Q: What does r²SCAN+rVV10 give for BiMnNa in P4/nmm?
A: The ρ is 6.18 g/cm3, the formation energy with respect to competing phases is -79 meV/atom and the atomization energy per atom is 2.72 eV/atom.

Q: What does r²SCAN give for boron trioxide in R3m?
A: The ρ is 1.62 g/cm3, the formation energy with respect to competing phases is 51 meV/atom and the atomization energy per atom is 6.67 eV/atom.
When B2O3 (amorphous) is measured, the density is 1812 kg/m³ (298 K). When B2O3 (hexagonal, P3121) is measured, the cohesive energy is 6.4718 eV per atom (0 K).

Task: estimate the r²SCAN result for Pt₄Mg₉Ge in P6₃/mmc.
Answer: ρ 6.99 g/cm3, formation energy with respect to competing phases 25 meV/atom, atomization energy per atom 3.66 eV/atom and DOS at E_F 0.34 per eV per atom

Q: What does r²SCAN give for MoZr₆Sb₂ in P6̄2m?
A: The ρ is 7.43 g/cm3, the atomization energy per atom is 5.48 eV/atom and the DOS at E_F is 0.62 per eV per atom.

Task: estimate the r²SCAN result for Nb₃YO₆ in Immm.
Answer: ρ 6.26 g/cm3, formation energy with respect to competing phases 87 meV/atom and atomization energy per atom 6.95 eV/atom

Task: estimate the r²SCAN result for Rb2In4O7 in P-31m.
Answer: ρ 6.05 g/cm3, formation energy with respect to competing phases 13 meV/atom and atomization energy per atom 4.14 eV/atom
Experiment gives it a density of 6.04 g/cm³ (directly measured density).

Task: estimate the r²SCAN result for ZrNi2Ge2 in I4/mmm.
Answer: ρ 8.02 g/cm3, atomization energy per atom 5.13 eV/atom and DOS at E_F 0.53 per eV per atom

Q: What does r²SCAN+rVV10 give for HgCs₄Sb₂ in R3̄m?
A: The ρ is 4.33 g/cm3, the formation energy with respect to competing phases is -42 meV/atom and the atomization energy per atom is 1.94 eV/atom.

Q: What does r²SCAN give for Ni2Si in P-62m (no spin)?
A: The ρ is 7.51 g/cm3, the atomization energy per atom is 5.18 eV/atom and the DOS at E_F is 0.30 per eV per atom.
In the lab, Ni2Si (Pnma) shows a density of 7.4 g/cm³ (300 K).

Q: What does r²SCAN give for lutetium monosilicide in Cmcm?
A: The ρ is 8.50 g/cm3, the formation energy with respect to competing phases is -80 meV/atom, the atomization energy per atom is 5.35 eV/atom and the DOS at E_F is 0.42 per eV per atom.
Experiment gives LuSi (Cmcm) a density of 8.461 g/cm³ (X-ray).

Task: estimate the r²SCAN result for MoV₆Ge₆ in P6/mmm.
Answer: ρ 7.26 g/cm3, formation energy with respect to competing phases 71 meV/atom, atomization energy per atom 4.65 eV/atom and DOS at E_F 0.72 per eV per atom

Q: What does r²SCAN give for uranium digermanide in Cmmm?
A: The ρ is 9.99 g/cm3, the formation energy with respect to competing phases is -35 meV/atom, the atomization energy per atom is 4.81 eV/atom and the DOS at E_F is 0.54 per eV per atom.

Task: estimate the r²SCAN result for TiCoRuGa in F-43m.
Answer: ρ 8.88 g/cm3, formation energy with respect to competing phases -15 meV/atom, atomization energy per atom 5.24 eV/atom and DOS at E_F 0.06 per eV per atom

Q: What does r²SCAN give for CrB-type zirconium monosilicide?
A: The ρ is 5.62 g/cm3, the formation energy with respect to competing phases is -103 meV/atom, the atomization energy per atom is 6.16 eV/atom and the DOS at E_F is 0.24 per eV per atom.
Measurements on ZrSi (B27 orthorhombic, Pnma) find a density of 5.56 g/cm³.

Q: What does r²SCAN give for Al₂CaSe₄ in P4/nbm?
A: The ρ is 3.84 g/cm3, the formation energy with respect to competing phases is 9 meV/atom and the atomization energy per atom is 4.17 eV/atom.

Q: What does r²SCAN+rVV10 give for PtK₂P₂ in Cmcm?
A: The ρ is 4.33 g/cm3, the formation energy with respect to competing phases is 28 meV/atom and the atomization energy per atom is 3.64 eV/atom.